Simulation summary

Formula	System	Theory	Remark	Result
additional S atom in a-W2N	avg. over cells, w/o ZPE	r2SCAN	not checked against measurements; a site's energy may be too low, if the glass itself settled; a cell of the glass isn't fully settled; a most stable site has a host atom moved to another place, and a lower one may have been missed; the glass itself settled at a site, which makes this unsure; a learned potential made the glass	solution energy at the most stable site (per atom, from triplet S2 gas) -1.71 eV
additional O atom in a-ZrB2	single cell, lowest-energy site, Zr neighbors at 2.07, 2.08, 2.08 and 2.10 Å, no ZPE	PBEsol on rescaled r²SCAN geometries	not checked against measurements; a cell of the glass isn't fully settled; a learned potential made the glass	solution energy at the most stable site (per atom, from triplet O2 gas) -3.83 eV
an extra Br atom in amorphous TaN	in one cell, at the most stable site, with nearby atoms Ta 2.67, Ta 2.70, N 2.74, Ta 2.88, Ta 2.88, N 2.94, Ta 3.02 Å away, without zero-point energy	RPBE on rescaled r²SCAN geometries	not checked against measurements; a cell of the glass isn't fully settled; a most stable site has a host atom moved to another place, and a lower one may have been missed; a learned potential made the glass	solution energy at the most stable site (per atom, from Br2 gas) 1.22 eV
additional He atom in a-Ti35Si22N43	in one cell, at the most stable site, with nearby atoms N 2.35, Ti 2.42, N 2.45, N 2.46, Si 2.57, N 2.61, Ti 3.02, Ti 3.07 Å away, without zero-point energy	r2SCAN	not checked against measurements; the glass itself settled at a site, which makes this unsure; a most stable site has a host atom moved to another place, and a lower one may have been missed; a learned potential made the glass	solution energy at the most stable site (per atom, from He gas) 0.56 eV
an extra Ar atom in amorphous MoN	mean over cells, without zero-point energy	PBEsol on rescaled r²SCAN geometries	not checked against measurements; the glass itself settled at a site, which makes this unsure; a most stable site has a host atom moved to another place, and a lower one may have been missed; a site's energy may be too low, if the glass itself settled; a learned potential made the glass	solution energy at the most stable site (per atom, from Ar gas) 3.40 eV
additional Br atom in a-Ta36Si14N50	in one cell, at the most stable site, with nearby atoms Ta 2.63, Si 2.69, N 2.70, N 2.72, N 2.80, N 2.81, Ta 2.84, Ta 2.87, N 2.88, N 2.93, Ta 3.09 Å away, without zero-point energy	PBEsol on rescaled r²SCAN geometries	not checked against measurements; the glass itself settled at a site, which makes this unsure; a learned potential made the glass	solution energy at the most stable site (per atom, from Br2 gas) 0.64 eV
additional C atom in a-Ti35Al15N50	in one cell, at the most stable site, with nearby atoms Al 1.91, Ti 2.04, Ti 2.07, Ti 2.14, Ti 2.32 Å away, without zero-point energy	RPBE on rescaled r²SCAN geometries	not checked against measurements; a site's energy may be too low, if the glass itself settled; a most stable site has a host atom moved to another place, and a lower one may have been missed; a learned potential made the glass	solution energy at the most stable site (per atom, from diamond) -0.25 eV
additional N atom in a-TiN	avg. over cells, w/o ZPE	r2SCAN	not checked against measurements; a most stable site has a host atom moved to another place, and a lower one may have been missed; a learned potential made the glass	solution energy at the most stable site (per atom, from N2 gas) -2.39 eV